Calculated properties

Calculations on Co2IrAl4 in R-3m with optPBE-vdW yield a computed band gap of 0.0 eV.
With PET-OMat-S (machine-learned potential), we obtain for Mg3GeS2Se2 in Cmmm, #65 a formation energy of -1.0 eV per atom.
Calculations on the platinum tantalum fluoride PtTaF6 in C2/m, #12 with rev-vdW-DF2 yield a formation energy of -2.3 eV per atom.
Calculations on La2SiO5 in C2/c (-3% biaxial strain in the (001) plane) with hybrid DFT (HSE06) (remark: doubtful) yield a hole mass (harmonic mean over directions) of 2.619 m_e.
With hybrid DFT (HSE06), we obtain for the Ca-Hf-Nb-Ir compound Ca2HfNb3Ir4 in C222, #21 (pressurized to 6 GPa) a density of states within about 0.2 eV of the Fermi level of 0.257 states/eV per atom.
Calculations on Pb5HgSeTe5 in P3m1, #156 with GFN1-xTB (tight binding) yield a lowest optical phonon at the zone centre (negative if imaginary) of 38.32 cm⁻¹.
Calculations on the Cr-Mn-Fe compound CrMn2Fe in Fm-3m, #225 with DFT (r2SCAN) (remark: doubtful) yield a net magnetic moment of 1.0 μB per atom.
With hybrid DFT (HSE06), we obtain for Ga4AlAs3Sb2 in Imm2 (at 1 GPa) a volume of 25 Å³ per atom.
Calculations on In3GaP3As in P3m1, #156 with hybrid DFT (HSE06) (remark: doubtful: it includes the strain energy of another functional's geometry) yield a formation energy of -0.3 eV per atom.
Calculations on the gadolinium cobalt germanide GdCo2Ge2 in I4/mmm, #139 (shear strain of +4.5% between the [001] and [100] directions) with DFT (r2SCAN) (remark: doubtful) yield a net magnetic moment of 0.0 μB per atom.
Calculations on PbZrO3 (PZO) in P2_1/m, #11 (+1.2% [010] uniaxial strain) with PET-OMAD-S (machine-learned potential) yield an energy relative to the unstrained cell of 0.770 meV/atom and a uniaxial stress, positive in tension of 1.572 GPa.
With DFT (PBEsol), we obtain for the V-Fe-Co-Ga compound VFeCoGa in P4_2/mmc, #131 a net magnetic moment of 0.2 μB per atom.
Calculations on Mg4SSe2Te in C222 (+1.6% uniaxial strain along [001], other dimensions held) with hybrid DFT (HSE06) yield a computed smallest direct gap of 3.229 eV.
With rMS-RPBEl, we obtain for Cs2FeBrF6 in I4/mmm, #139 (+2.4% [110] uniaxial strain) a net magnetic moment of 0.3 μB per atom.
With MS0, we obtain for the strontium rhodium zinc nitride Sr2RhZnN in P4/mmm, #123 a volume of 22 Å³ per atom.
With HSEsol, we obtain for Ge2Sb2Se5 in Cm, #8 (+1% [100] uniaxial strain) (remark: doubtful: the cells may differ in a second way, such as a distortion that only some of them made, so their differences needn't come from the stated change) a computed band gap of 0.3 eV.
Calculations on the Mn-Fe-Pt compound Mn2Fe5Pt in P4mm, #99 with DFT-LDA yield a net magnetic moment of 1.8 μB per atom.
Calculations on Mo2SnSi in R3m with PET-OMat-S (machine-learned potential) yield a lowest optical phonon at the zone centre (negative if imaginary) of 103.4 cm⁻¹.
Calculations on the zirconium manganese sulfide Zr2MnS4 in Fd-3m, #227 (spin-polarized, FM) with DFT-LDA yield a net magnetic moment of 0.6 μB per atom.
With HISS, we obtain for MgTiCl6 in P3 a computed band gap of 3.2 eV.
With HISS, we obtain for CoCuIn in I4mm (at 8 GPa) a density of states within about 0.2 eV of the Fermi level of 0.224 states/eV per atom and a mean Fermi velocity of 9.784 10⁵ m/s.
With AM05, we obtain for LiLaTe2 in R-3m (remark: without LO-TO splitting) a highest zone-center phonon frequency of 210 cm⁻¹.
With rVV10, we obtain for C2MgN2Se2 in P2_1/c, #14 (pressurized to 3 GPa) a computed smallest direct gap of 2.647 eV.
With Stillinger-Weber (force field), we obtain for the cadmium mercury zinc telluride CdHgZn2Te4 in Amm2, #38 (Cm ordered phase, 46% dissimilar pairs) a bulk modulus of 49 GPa.